Computed values

According to CCSD(T)//ωB97X-D3(BJ), the gas-phase ion-pair formation e⁻ + TeCl(NMe2) → Te(NMe2)⁺ + Cl⁻ + e⁻ (remark: not checked against measurements) has a thermochemical threshold energy at 0 K of 6.56 eV.